Computed values

ScAlTe3 (Pmm2), 2 + 2 superlattice by HSE => V/N 39.1 Å³/atom
Zn$_{2}$In$_{2}$As$_{2}$SeS (Pm), 1/1 superlattice by r²SCAN => calculated electronic band gap 0.54 eV
Rh$_{3}$Sn (Pm-3m) by LAK => density of electronic states g(E) within roughly 0.4 eV on either side of the Fermi level 0.907 states/eV per atom
Co$_{2}$ZnSi (P4/mmm) by PET-OMat-S (machine-learned potential) => elastic stiffness constant C$_{44}$ 115.8 GPa, highest Gamma-point phonon wavenumber of the calculated cell 383.5 cm-1, ν (Hill average) 0.295, aggregate compressional wave velocity V$_{P}$ 6.135 km/s, speed of sound (shear waves, polycrystal) 3.310 km/s, θ$_{D}$ from elastic constants 491.2 K